DFT results

crystal & symmetry & theory & result \\
\hline
Ca2AsBr & #15 & r²SCAN+rVV10 shifted to the HSE06 gap & refractive index at 589 nm in a direction 17° from the a axis 2.60; refractive index along the b axis at 589 nm 2.66; 589 nm refractive index for polarization 17° off the c-axis 2.75 \\
FrAuI3 & I4/mmm & r²SCAN+rVV10 & energy above hull (E$_{hull}$) 0.0 meV/atom; mass per unit volume 6.49 g/cm^3; E$_{form}$ (SOC) -0.791 eV atom⁻¹ \\
Pd$_9$CrNb$_2$ & P4/mmm & r2SCAN & heat of formation -0.34 eV atom⁻¹ \\
Na$_2$C$_2$ & Immm & HSE06 & calculated minimum direct band gap 4.81 eV; calculated E$_g$ (with SOC) 4.78 eV \\